formula	symmetry	functional	result
Cd1 Co2 Hf1 Zr1	#5	r2SCAN	D(E) averaged from about 0.4 eV below to about 0.4 eV above E_F 0.847 states/eV per atom; highest phonon frequency at q = 0 for the cell used in the calculation 253.4 cm^-1
K2NaCuF6	Fm-3m	HISS	softest optical mode frequency at q = 0 (negative if unstable) 21.24 cm^-1
Hf3 N4 Ta1	#25	PBEsol	calculated band gap E_g 0.00 eV
Be1 Cd1 Ge1 Te4	#82	PBEsol	calculated minimum direct band gap 0.738 eV